Calculated properties

r²SCAN gives Cs₃GeSb₃ (space group Cm) an average distance from the Ge site to its 3 nearest neighbors of 2.756 angstrom.

r²SCAN predicts that Ba₂SbGeAs (space group P2₁/m) has an average distance from the Ge site to its 3 nearest neighbors of 2.698 angstrom.